DFT results

Pt₃CoSi₄ in Cm / PET-OMat-S (machine-learned potential) / VRH shear modulus G: 76.53 GPa / Young's modulus (Voigt–Reuss–Hill average): 201.0 GPa / Γ-point frequency of the computational cell's topmost phonon branch: 421.4 cm-1 / VRH Poisson's ratio: 0.313 / speed of sound (longitudinal, polycrystalline): 5.081 km s⁻¹ / aggregate shear-wave velocity VS: 2.650 km s⁻¹
Sn2GeSi in R3m, (11-20) surface, 6.4 Å film, hydrogen-capped / DFT-PBEsol / electron affinity: 3.51 eV
Cd3Se2Te in P63mc, (10-10) surface, 3.8 Å film / PBE+D3(BJ) / ionisation energy: 5.33 eV
Pb6SeTe5 in P-3m1, Na substituting for Pb (site 3 of 3), 1 in 18 / DFT-r2SCAN / a-axis length: 4.554 angstrom / c-axis lattice parameter: 22.49 angstrom / average distance from the impurity site to the 6 nearest atoms: 3.203 angstrom / volume change per atom: -0.968 %
LiAlCo₄Se₈ in F4̄3m, neutral point defect Li_Co, 28-atom cell, chemical potentials of the pure elements / DFT-r2SCAN / energy of formation: 0.16 eV
CsSrCl3 in Cm / rev-vdW-DF2 (remark: doubtful) / volume: 36.3 Å³/atom
YB4 in P4/mbm, (100) surface, 3.5 Å film / DFT-r2SCAN / electronic DOS in a window of about ±0.2 eV centered on the Fermi energy: 0.272 states/eV per atom
Pd₄Ni₂Si₃ in Amm2, (010)-oriented surface, 21.2-Å-thick slab / DFT-r2SCAN / specific surface energy: 1.98 J m⁻²
Rb₄PdPtC₄ in C2/m, (010)-oriented surface, 5.3-Å-thick slab / DFT-r2SCAN / ionisation energy: 1.25 eV
RuPd4AlI2 in I4/mmm, sheet, 1 layer / LDA (VWN) / electronic DOS in a window of about ±0.2 eV centered on the Fermi energy: 0.863 states/eV per atom
TaW in Cmmm, (010)-oriented surface, 9.2-Å-thick slab / DFT-PBE / specific surface energy: 2.71 J m⁻²
HfZrC₂ in R3̄m, point defect B_C, site fraction 1/14 / DFT-PBEsol / a-axis length: 3.288 angstrom / c-axis lattice parameter: 16.10 angstrom / average distance from the impurity site to the 6 nearest atoms: 2.367 angstrom / volume change per atom: 0.712 %
zinc silicon nitride in P3m1, neutral point defect Va_Zn, 36-atom cell, chemical potentials of the pure elements / DFT-PBE / energy of formation: 3.06 eV
Mo₂S₂SeTe in P3m1, neutral point defect Va_S (site 2 of 2), cell size N_atoms = 24 / PBE+D3(BJ) / computed energy of the lowest unoccupied state relative to the highest occupied state: 0.000 eV
aluminium phosphide, film, in (110) orientation,, film thickness ~12 Å / HSE06@PBE / computed Eg (direct): 2.437 eV
wolframite-type nickel(II) tungstate, (001)-oriented surface, 7.4-Å-thick slab / DFT-PBEsol / net spin moment: 0.33 μ_B/atom